ordered Ag2Al0.5Ga0.5 in #26
functional: GGA-PBEsol
bulk modulus K: 108 GPa